## amorphous In-Ga mixed oxide with a molar In-to-Ga ratio of 1:2, Ga atom (bonded to 6 O; to 5 O without the defect; 3.19 Å from the defect) at interstitial H (charge -1; as a hydroxyl; nearest metals Ga at 2.3 Å, Ga at 2.5 Å, In at 2.7 Å, Ga at 2.9 Å and In at 3.1 Å)
HSE06 on r2SCAN geometries results
remark: such values missed their lab check; a learned potential made the glass; metals trap two of the electrons, and in HSE06 such forms are almost never as stable as charge +1
quadrupole coupling C_Q of ⁷¹Ga: 16.3 MHz

## a-In–Ga–Zn–O with cation ratio In:Ga:Zn = 3:1:2, Ga atom (bonded to 4 O; 3.58 Å from the defect) at an O vacancy (charge +2; the missing O was bonded to 1 In and 2 Zn; nearest metals Zn at 2.2 Å, In at 2.6 Å, Zn at 2.9 Å, Zn at 3.2 Å and In at 3.2 Å)
HSE06 on r2SCAN geometries results
remark: such values missed their lab check; a learned potential made the glass
quadrupole coupling C_Q of ⁷¹Ga: -13.3 MHz

## amorphous InGaZnO4 quenched at 3 K/ps, Ga atom (bonded to 4 O; 3.78 Å from the defect) at an O vacancy (charge +2; the missing O was bonded to 1 In and 2 Ga; nearest metals Ga at 2.2 Å, In at 2.5 Å, Ga at 2.7 Å, Ga at 3.2 Å and In at 3.7 Å)
HSE06 on r2SCAN geometries results
remark: such values missed their lab check; a learned potential made the glass; includes a lasting rearrangement of the glass
quadrupole coupling C_Q of ⁷¹Ga: 6.2 MHz

## amorphous In-Ga-Zn oxide (In:Ga:Zn = 2:1:1), Ga atom (bonded to 4 O at 1.82 to 1.94 Å), defect-free, quenched sample 2
r2SCAN with semicore states results
remark: such values missed their lab check; a learned potential made the glass
quadrupole coupling C_Q of ⁷¹Ga: 19.6 MHz